DFT results

## orthorhombic Ta<sub>3</sub>NbNi<sub>2</sub> (Fmm2)
HSE results
formation energy from the elements: -0.20 eV/atom

## HfCuSn (P4/nmm)
HSE results
formation energy from the elements: -0.28 eV/atom

## orthorhombic Y<sub>2</sub>Ir<sub>2</sub>Li (Immm)
GGA-PBEsol results
formation energy from the elements: -0.61 eV/atom

## Cd2HgZnTe4 (R3m)
GGA-PBEsol results
formation energy from the elements: -0.31 eV/atom

## tetragonal Pt<sub>2</sub>MgGa (P4/mmm)
PET-OMAD-S (machine-learned potential) results
formation energy from the elements: -0.72 eV/atom

## Mg2Zn3O5 (Imm2)
HSE results
formation energy from the elements: -1.99 eV/atom

## Mo2GeSi3 (P4/nmm)
GGA-PBEsol results
formation energy from the elements: -0.50 eV/atom

## R-niobium pentoxide (C2/m)
SevenNet-0 (machine-learned potential) results
formation energy from the elements: -2.57 eV/atom
experiment: Nb2O5 (phase not stated): formation enthalpy = -454 kcal/mol (298 K)

## rhombohedral GaAl<sub>6</sub>As<sub>5</sub>P<sub>2</sub> (R3m)
GGA-PBEsol results
formation energy from the elements: -0.45 eV/atom

## monoclinic TlMgInI<sub>2</sub>Br<sub>4</sub> (C2)
MS2 results
remark: doubtful: it includes the strain energy of another functional's geometry
formation energy from the elements: -1.07 eV/atom

## Li5PTe (P4/mmm)
SCAN results
formation energy from the elements: -0.87 eV/atom

## tetragonal Ga<sub>4</sub>AlAs<sub>5</sub> (I-4)
r²SCAN results
formation energy from the elements: -0.49 eV/atom